Computed values

formula  case  method  remark  ¹¹⁵In nuclear quadrupole coupling constant (C_Q) [MHz]  quadrupolar asymmetry
amorphous InGaZnO4 generated with a cooling rate of 270 K/ps  In atom (bonded to 6 O; 3.42 Å from the defect) at interstitial H (charge -1; as a hydroxyl; nearest metals In at 2.6 Å, In at 2.7 Å, Ga at 2.8 Å, In at 2.8 Å and In at 3.0 Å)  DFT-r2SCAN  such values missed their lab check, which had only other elements; a learned potential made the glass; metals trap two of the electrons, and in HSE06 such forms are almost never as stable as charge +1; includes a lasting rearrangement of the glass  -305  0.28